Computed values

- beta-Ga₂O₃, Na-for-Ga substitution, ground-state structure at each charge state q: DD-r²SCAN (remark: the supercell may bias an open shell's anisotropy; not checked against measurements) sensitivity of the defect formation energy to biaxial tensile strain in the (001) plane, charge state -1, electron chemical potential at the VBM -175 meV/%, strain coefficient of the formation energy for uniaxial stress along [100], tension positive, charge state q = -1, E_F = VBM -40 meV/%
- tetragonal rutile SnO₂, complex of an Al-for-Sn substitution and a F-for-O substitution, ground-state structure at each charge state q: HSEsol (remark: the supercell may bias an open shell's anisotropy; not checked against measurements) sensitivity of the defect formation energy to biaxial tensile strain in the (001) plane, charge state +1, electron chemical potential at the VBM 79 meV/%, strain coefficient of the formation energy for uniaxial stress along [100], tension positive, charge state q = +1, E_F = VBM 16 meV/%
- rocksalt MgO, N-for-O substitution, ground-state structure at each charge state q: DD-r²SCAN (remark: the supercell may bias an open shell's anisotropy; not checked against measurements) sensitivity of the defect formation energy to biaxial tensile strain in the (001) plane, charge state +1, electron chemical potential at the VBM -72 meV/%, strain derivative of the defect formation energy for uniaxial stress along [110] (tensile strain positive), charge state +1, E_F at the VBM, minimum over defect orientations -59 meV/%, upper limit over orientations of the formation energy vs. tensile strain slope, uniaxial stress along [110], charge +1, Fermi energy at the valence band edge -8 meV/%
- anatase TiO₂, Mn-for-Ti substitution, ground-state structure at each charge state q: DFT-HSE06 (remark: the supercell may bias an open shell's anisotropy; not checked against measurements) sensitivity of the defect formation energy to biaxial tensile strain in the (001) plane, charge state -2, electron chemical potential at the VBM -180 meV/%, strain coefficient of the formation energy for uniaxial stress along [100], tension positive, charge state q = -2, E_F = VBM -71 meV/%
- HfO₂ (Pca2₁), complex of a F-for-O substitution and a N-for-O substitution, ground-state structure at each charge state q: DFT-HSE06 (remark: the supercell may bias an open shell's anisotropy; not checked against measurements) sensitivity of the defect formation energy to biaxial tensile strain in the (001) plane, charge state +1, electron chemical potential at the VBM -38 meV/%, strain coefficient of the formation energy for uniaxial stress along [100], tension positive, charge state q = +1, E_F = VBM -28 meV/%
- bixbyite In₂O₃, Ir-for-In substitution, ground-state structure at each charge state q: DFT-r2SCAN (remark: the supercell may bias an open shell's anisotropy; not checked against measurements) lower bound over defect orientations of the formation energy change per unit tensile biaxial strain in the (001) plane, charge +1, Fermi level at VBM 43 meV/%, upper bound over defect orientations of the formation energy change per unit tensile biaxial strain in the (001) plane, charge +1, Fermi level at VBM 72 meV/%, strain derivative of the defect formation energy for uniaxial stress along [110] (tensile strain positive), charge state +1, E_F at the VBM, minimum over defect orientations 13 meV/%, upper limit over orientations of the formation energy vs. tensile strain slope, uniaxial stress along [110], charge +1, Fermi energy at the valence band edge 27 meV/%
- β-Si₃N₄, vanadium-for-Si substitution, ground-state structure at each charge state q: DFT-r2SCAN (remark: the supercell may bias an open shell's anisotropy; not checked against measurements) sensitivity of the defect formation energy to biaxial tensile strain in the (001) plane, charge state -1, electron chemical potential at the VBM -165 meV/%, strain derivative of the defect formation energy for uniaxial stress along [100] (tensile strain positive), charge state -1, E_F at the VBM, minimum over defect orientations -96 meV/%, upper limit over orientations of the formation energy vs. tensile strain slope, uniaxial stress along [100], charge -1, Fermi energy at the valence band edge -15 meV/%
- α-Al₂O₃ (R3̄c), Zr-for-Al substitution, ground-state structure at each charge state q: DD-r²SCAN (remark: the supercell may bias an open shell's anisotropy; not checked against measurements) dE_f/dε for biaxial strain in the (001) plane, tension positive, q = 0 -382 meV/%, strain sensitivity of the defect formation energy under [100] uniaxial tensile stress, signed minimum over orientations (q = 0) -143 meV/%, dE_f/dε for uniaxial stress ∥ [100] (ε > 0 in tension, q = 0, max. over orientations) -126 meV/%